DFT results

* InAlIr6V4 (space group I4/mmm): mBEEF (remark: doubtful: the cell and its end members may not have kept one structure) energy of mixing from V2Ir3Al and V2Ir3In in the P4/mmm structure 34.22 meV/atom